First-principles data

## TaOsSb (F$\bar{4}$3m)
PET-OMat, quasi-harmonic to first order (on a structure that the potential relaxed and DFT didn't) results
α$_L$ (directional avg., 300 K, ML potential): 6.2 10⁻⁶/K
mean linear thermal expansion coefficient from 300 to 1000 K predicted by a machine-learning potential: 6.4 10⁻⁶/K
average Grüneisen parameter at room temperature from a machine-learning potential: 1.73
axial thermal expansivity along a at room temperature using a machine-learned force field: 6.2 10⁻⁶/K
α$_b$ (300 K, MLIP): 6.2 10⁻⁶/K
MLIP-predicted c-axis CTE at room temperature: 6.2 10⁻⁶/K

## Cu$_3$SbSe$_4$ (I$\bar{4}$2m)
phonons alone in r²SCAN, at 300 K results
electron λ$_{mfp}$ (300 K, r2SCAN): 8.2 nm

## BaIn$_2$Te$_4$ (P1)
r²SCAN+rVV10 results
volume per atom: 38.1 Å^3/atom

## BaAgP (P63/mmc)
r²SCAN+rVV10 results
ρ$_{calc}$: 5.95 g/cc
decomposition energy (negative if stable): -62 meV/atom
cohesive energy E$_c$: 3.87 eV atom⁻¹

## YPt (Pm$\bar{3}$m)
r²SCAN, for the best-conducting or the mean polarisation results
lowest plasmon energy (best-conducting or mean polarization): 10.96 eV

## Rb3Au3Sb2 (R-3m)
r2SCAN results
computed direct band gap: 1.46 eV

## Mg2PtSi (P63/mmc)
r2SCAN results
ρ$_{calc}$: 6.53 g/cc
decomposition energy (negative if stable): 192 meV/atom
cohesive energy E$_c$: 3.91 eV atom⁻¹
total DOS at the Fermi energy: 0.30 per eV per atom

## W$_3$NiP$_4$ (R3m), spin-unpolarized
r2SCAN results
volume per atom: 14.1 Å^3/atom